Simulation summary

## tetragonal lithium indium oxide, (001) slab, 9.3 Å film
r2SCAN meta-GGA results
ionization energy: 5.4 eV

## TiS3 (space group P21/m), sheet, 2 layers
rev-vdW-DF2 results
ionization energy: 5.6 eV

## Zn2SSe (space group Pmc21), (010) surface, 20.5 Å film
DFT (PBE) results
ionization energy: 5.7 eV

## orthorhombic zinc silicon nitride, (100) slab, 7.9 Å film
RPBE results
ionization energy: 5.4 eV